hybrid DFT (HSE06) run on O vacancy near the interface of m-HfO₂(001) on a-SiO₂, 1.9 Å into the amorphous SiO2 from interface 2, at a site bonded to 2 Si, Fermi level at the VBM of monoclinic HfO2, against O2 molecules (remark: one site in one model; a nearby site is lower; a lower state of another sort isn't counted; not checked against measurements) finished: formation energy, charge state +2 = 0.11 eV
r²SCAN+rVV10 run on one Fe atom on free-standing monolayer 1H-WSe2 with a vacancy of one W and three of its Se neighbours (cut from the upper face), where it lands from above (remark: this method missed its lab check) finished: atom height above the monolayer mid-plane = 0.20 Å
HSE06 (partly with r²SCAN force constants) + T-matrix and Boltzmann transport run on rock salt magnesia, substitutional cadmium on the magnesium site (Cd_{Mg}), neutral, 1e20 defects/cm³ (remark: the same calculation in r2SCAN missed its lab check) finished: average inverse phonon lifetime due to defects at 2 THz = 1.7 ns⁻¹, average inverse phonon lifetime due to defects at 3 THz = 18 ns⁻¹, average inverse phonon lifetime due to defects at 4 THz = 260 ns⁻¹, average inverse phonon lifetime due to defects at 6 THz = 82 ns⁻¹, average inverse phonon lifetime due to defects at 8 THz = 46 ns⁻¹, average inverse phonon lifetime due to defects at 12 THz = 130 ns⁻¹
transition-state theory on HSE06-D3(BJ)//r²SCAN+rVV10 run on amorphous SiO₂ with 4.1 OH/nm², isopropoxodimethylaluminium adsorbed on a full inhibitor layer of acetic acid (bound by AcOH + OH* → C2H3O2* + H2O; 3.4 per nm²), 1.45 nm² cell, gas at 10 Pa (remark: not checked against measurements; one patch of a glass that a learned potential made; the slab has a lower form; with estimated vibrations) finished: log10 θ_eq of the intact molecule at 250 °C, neglecting reactions = -3.2